First-principles data

- non-crystalline InGaZnO4, Ga atom (bonded to 4 O; 2.33 Å from the defect) at interstitial H (charge -1; as a hydroxyl; nearest metals Ga at 2.3 Å, In at 2.4 Å, Ga at 2.4 Å, Ga at 2.6 Å and In at 3.0 Å): HSE06 on r2SCAN geometries (remark: such values missed their lab check; a learned potential made the glass; metals trap two of the electrons, and in HSE06 such forms are almost never as stable as charge +1; includes a lasting rearrangement of the glass; the sign means little, as η is near 1) ⁷¹Ga quadrupole coupling constant (C_Q) 26.7 MHz